{"compound": "WIr", "system": "slab cut parallel to the (110) plane, about 8 Å thick, with rhodium in place of the outermost iridium", "method": "DFT (LDA)", "E_vac − E_F [eV]": 4.6}
{"compound": "tetragonal LiCaAs", "space_group": "P4/nmm", "method": "HISS", "computed E_g (direct) [eV]": 2.138}
{"compound": "Ga2Al2N3As", "space_group": "P1", "system": "neutral Al-on-As antisite (next to 1 Al and 3 Ga), 32-atom cell, from the pure elements", "method": "DFT (r2SCAN)", "defect formation energy [eV]": 2.8}
{"compound": "tetragonal BaBiS2F", "space_group": "P4/nmm", "system": "(100) facet, slab thickness = 10.5 Å", "method": "vdW-DF3-opt1", "conduction band minimum below the vacuum level [eV]": 4.6}
{"compound": "hexagonal YSeF", "space_group": "P63/mmc", "system": "(11-20) facet, slab thickness = 9.9 Å", "method": "HISS", "remark": "doubtful: it includes the strain energy of another functional's geometry", "surface formation energy [J m-2]": 0.8}
{"compound": "cubic MnAu2Zn", "space_group": "Fm-3m", "method": "BEEF-vdW", "electronic DOS in a window of about ±0.4 eV centered on the Fermi energy [states/eV per atom]": 0.442, "electron spin polarization in an energy window around E_F [%]": -34.91, "maximum site-projected spin moment [μB]": 3.776, "E_MCA (positive: easy axis, negative: easy plane) [meV per atom]": 0.000, "MCA energy density (+ easy axis, − easy plane) [MJ/m³]": 0.000, "orbital magnetic moment μ_L of the most magnetic species [μB]": -0.029}
{"compound": "trigonal Sr2CN2F2", "space_group": "P-3m1", "system": "(11-20) facet, slab thickness = 4.0 Å", "method": "optB88-vdW", "computed band gap E_g [eV]": 3.0}
{"compound": "tetragonal Cs3TaO4", "space_group": "I-42m", "system": "(100) facet, slab thickness = 9.2 Å", "method": "hybrid DFT (HSE06)", "average nearest-neighbor distance [Å]": 2.200, "z_max − z_min of the slab's atomic positions [Å]": 8.163, "minimum nearest-neighbour distance [Å]": 1.842}
{"compound": "Cu3Sn", "space_group": "P63/mmc", "system": "(0001) surface, 4.2 Å film", "method": "DFT (r2SCAN)", "average nearest-neighbor distance [Å]": 2.587, "z_max − z_min of the slab's atomic positions [Å]": 2.475, "minimum nearest-neighbour distance [Å]": 2.525}
{"compound": "TaNbCN", "space_group": "P3m1", "system": "O substituting for N (site 3 of 3), 1 in 12", "method": "hybrid DFT (HSE06)", "substitution energy E_sub [eV]": -1.1}
{"compound": "monoclinic Sc2InGa2N5", "space_group": "C2/m", "system": "(010) facet, slab thickness = 9.0 Å", "method": "PET-OMat-S (machine-learned potential)", "surface formation energy [J m-2]": 0.8}
{"compound": "monoclinic Zr2S3", "space_group": "C2/m", "method": "r2SCAN+SOC", "electronic DOS in a window of about ±0.2 eV centered on the Fermi energy [states/eV per atom]": 0.472}
{"compound": "monoclinic Cd4S3Te", "space_group": "Cm", "method": "Stillinger-Weber (force field)", "modulus of rigidity (Hill average) [GPa]": 33.55, "VRH-averaged elastic modulus E [GPa]": 83.89, "Γ-point frequency of the computational cell's topmost phonon branch [cm^-1]": 367.4, "ν_VRH": 0.250, "longitudinal acoustic velocity (polycrystalline average) [km/s]": 4.405, "isotropic aggregate V_S [km/s]": 2.542}
{"compound": "cubic MnNi2Zn", "space_group": "Fm-3m", "method": "hybrid DFT (HSE06)", "computed band gap E_g [eV]": 0.0}
{"compound": "Ga7As2Sb5", "space_group": "Cm", "system": "Sn substituting for Sb (site 5 of 5), 1 in 15", "method": "hybrid DFT (HSE06)", "remark": "doubtful: it includes the strain energy of another functional's geometry", "substitution energy E_sub [eV]": 1.0}
{"compound": "rhombohedral Hf2Ti2C3N", "space_group": "R-3m", "method": "DFT (r2SCAN)", "enthalpy of formation [eV per atom]": -1.3}
{"compound": "TaNbAsP", "space_group": "Cc", "method": "N12", "computed energy of the lowest unoccupied state relative to the highest occupied state [eV]": 0.000}
{"compound": "monoclinic GdScO3", "space_group": "P21/m", "system": "(010) facet, slab thickness = 7.7 Å", "method": "DFT (PBEsol)", "maximum site-projected spin moment [μB]": 6.843}
{"compound": "trigonal AuAg", "space_group": "P-3m1", "system": "neutral vacancy on the silver sublattice, 36-atom supercell, Au-rich conditions", "method": "vdW-DF-C09", "remark": "doubtful: it includes the strain energy of another functional's geometry", "defect formation energy [eV]": 1.3}
{"compound": "rhombohedral Ag3GaBi3S8", "space_group": "R-3m", "system": "neutral gallium-on-silver antisite defect, relative to the pure elements, supercell of 30 atoms", "method": "DFT (r2SCAN)", "defect formation energy [eV]": -1.1}
{"compound": "Mg8LaSb6", "space_group": "R-3", "method": "r2SCAN+SOC", "electronic DOS in a window of about ±0.4 eV centered on the Fermi energy [states/eV per atom]": 0.210}
{"compound": "Sc2InAl3N6", "space_group": "P-3m1", "system": "neutral In-on-Sc antisite, 48-atom cell, from the pure elements", "method": "DFT (LDA)", "remark": "doubtful: it includes the strain energy of another functional's geometry", "defect formation energy [eV]": 4.9}
{"compound": "hexagonal ZrNiGe", "space_group": "P63mc", "method": "DFT (PBEsol)", "electronic DOS in a window of about ±0.2 eV centered on the Fermi energy [states/eV per atom]": 0.268, "modulus of rigidity (Hill average) [GPa]": 90.63, "VRH-averaged elastic modulus E [GPa]": 227.9, "single-crystal elastic constant C11 [GPa]": 283.1, "single-crystal elastic constant C12 [GPa]": 117.1, "single-crystal elastic constant C13 [GPa]": 96.56}
{"compound": "Fe3CoNi4", "space_group": "R3m", "method": "DFT (PBEsol)", "electronic DOS in a window of about ±0.4 eV centered on the Fermi energy [states/eV per atom]": 1.344, "electron spin polarization in an energy window around E_F [%]": -22.87, "maximum site-projected spin moment [μB]": 2.444}
{"compound": "SrLa2AlO", "space_group": "P2/m", "method": "r2SCAN+D4", "electronic DOS in a window of about ±0.4 eV centered on the Fermi energy [states/eV per atom]": 0.482}
{"compound": "tetragonal Ti4MnSe8", "space_group": "I-4m2", "system": "neutral hydrogen interstitial, 26-atom host supercell", "method": "HISS", "cell spin magnetic moment [μB]": 13, "maximum site-projected spin moment [μB]": 4.417}
{"compound": "FeCoNi8", "space_group": "P4/m", "method": "MACE-MPA-0 (machine-learned potential)", "modulus of rigidity (Hill average) [GPa]": 100.5, "VRH-averaged elastic modulus E [GPa]": 259.9, "Γ-point frequency of the computational cell's topmost phonon branch [cm^-1]": 258.5, "CoNi4–FeNi4 mixing energy (I4/m endmembers as reference) [meV per atom]": 0.657, "ν_VRH": 0.293, "longitudinal acoustic velocity (polycrystalline average) [km/s]": 6.251}
{"compound": "monoclinic IrSb2", "space_group": "P21/c", "system": "(010) facet, slab thickness = 6.6 Å", "method": "DFT (LDA)", "conduction band minimum below the vacuum level [eV]": 4.6}
{"compound": "orthorhombic La2Te3MoO12", "space_group": "Pnma", "system": "antimony-on-tellurium substitution (6-fold site), substituted fraction x = 1/12", "method": "hybrid DFT (HSE06)", "computed widest gap in the density of states around E_F [eV]": 2.034, "computed energy of the lowest unoccupied state relative to the highest occupied state [eV]": 1.692, "cell spin magnetic moment [μB]": 1}
{"compound": "monoclinic SbSeCl", "space_group": "P21/m", "system": "two-dimensional crystal, number of layers: 2", "method": "rVV10", "conduction band minimum below the vacuum level [eV]": 5.1}
{"compound": "SrWO4", "space_group": "C2/c", "system": "Hf substituting for Sr, 1 in 4", "method": "DFT (r2SCAN)", "length of lattice vector a [Å]": 7.242, "b-axis length [Å]": 11.28, "lattice constant c [Å]": 5.104, "doped-site bond distance d_avg, averaged over the 8 nearest neighbours [Å]": 2.216, "relative variation of the volume per atom [%]": -12.13}
{"compound": "tetragonal La6SnBi", "space_group": "P4/mmm", "method": "DFT (LDA)", "electronic DOS in a window of about ±0.4 eV centered on the Fermi energy [states/eV per atom]": 1.142}